First-principles data

* Cd3P8Zn in C222: HSE03 (remark: doubtful: it includes the strain energy of another functional's geometry) E_mix (ref. CdP2 and ZnP2, both I4122) 3.220 meV atom⁻¹